Simulation summary

Within LAK, TaHfCN (space group R3m, #160) (on the lattice of TaNbCN) is found to have a density of states within about 0.2 eV of the Fermi level of 0.284 states/eV per atom and a mean Fermi velocity of 7.854 10⁵ m/s.
TiVGe2Si2 (space group C2, #5) (+1.2% shear strain between [010] and [100]) was studied in PBEsol, where its calculated band gap equals 0.00 eV.